r²SCAN run on La3GaC (Pm-3m), (110) surface (remark: perhaps lowered by a distortion) finished: surface energy = 0.66 J/m²
r²SCAN run on W31Ag (Fm-3m), (111) slab finished: surface energy = 3.52 J/m²
r²SCAN run on PtGe2 (Pnnm), (001) slab finished: surface energy = 1.08 J/m²
r²SCAN+rVV10 run on CdSbP (C2), (010) slab finished: surface energy = 0.64 J/m²
r²SCAN+rVV10 run on La3BiO2 (I4/mmm), (001) slab finished: surface energy = 0.86 J/m²
r²SCAN run on beta-GaO(OH) (Pmn21), (010) slab finished: surface energy = 0.71 J/m²
r²SCAN run on SnSi26C27 (F-43m), (110) slab (remark: may be polar) finished: surface energy = 3.07 J/m²
r²SCAN run on CoIr2 (Immm), (110) slab finished: surface energy = 2.29 J/m²
r²SCAN run on YNbSi (P4/nmm), (001) slab finished: surface energy = 0.96 J/m²
r²SCAN run on AgCdGaTe3 (I-42d), (001) slab finished: surface energy = 0.34 J/m²
r²SCAN run on Al32Sb16AsP15 (I-4), (100) slab finished: surface energy = 1.47 J/m²
r²SCAN run on CaLa8Sc7O24 (P-1), (021) slab finished: surface energy = 1.11 J/m²
r²SCAN run on Tl3ZnCl5 (I4/mcm), (100) slab finished: surface energy = 0.16 J/m²
r²SCAN run on CdIn2GeN4 (I-42m), (103) slab finished: surface energy = 1.56 J/m²
r²SCAN run on Ba3Y2O6 (I4/mmm), (001) slab finished: surface energy = 0.67 J/m²
r²SCAN run on KCu7Ga8O16 (C2/m), (010) surface finished: surface energy = 0.86 J/m²
r²SCAN+rVV10 run on Sb16Te3 (R-3m), (0001) surface finished: surface energy = 0.21 J/m²
r²SCAN+rVV10 run on corundum-type Ti2O3 (R-3c), (0001) surface finished: surface energy = 2.07 J/m²
r²SCAN+rVV10 run on Si2Te (Pmmn), (001) slab finished: surface energy = 0.23 J/m²
r²SCAN run on Sc3GaC (Pm-3m), (210) slab finished: surface energy = 1.93 J/m²
r²SCAN run on Nb3Al (Cmcm), (110) surface finished: surface energy = 2.16 J/m²
r²SCAN run on Co5Ir2 (C2/m), (111) slab finished: surface energy = 2.40 J/m²
r²SCAN run on cubic SrTiO3, (100) slab finished: surface energy = 1.35 J/m²
r²SCAN run on WMoNiP3 (C2/m), (111) slab, without spin polarization finished: surface energy = 1.50 J/m²
r²SCAN run on HfNbSb (I4/mmm), (001) surface finished: surface energy = 0.99 J/m²
r²SCAN run on Sm2GeB2O8 (Pbcn), (110) slab finished: surface energy = 1.16 J/m²
r²SCAN run on mayenite electride (Ca6Al7O16), (310) slab finished: surface energy = 1.14 J/m²
r²SCAN run on Li2CuGa2 (R-3m), (01-18) slab finished: surface energy = 0.71 J/m²
r²SCAN run on K2Nb3F9 (P-1), (1-10) slab finished: surface energy = 0.17 J/m²
r²SCAN+rVV10 run on In2AlN3 (Cmc21), (110) surface finished: surface energy = 1.98 J/m²
r²SCAN run on ordered Zr0.5Ti0.5Zn (P4/mmm), (100) slab finished: surface energy = 2.11 J/m²
r²SCAN run on Sr4MnTi3O12 (Im-3m), (110) surface finished: surface energy = 1.38 J/m²